When gaseous Ru(CO)2(PH3)⁺ (doublet, cation of: dicarbonyl(phosphine)ruthenium) is calculated with ωB97X-D3(BJ), the ZPE is 1.222 eV. When gaseous Ge(allyl)Me2 (name: (allyl)dimethylgermanium) is calculated with ωB97M-V//ωB97X-D3(BJ) (remark: not checked against measurements), the adiabatic ionisation potential (AIP) is 6.01 eV.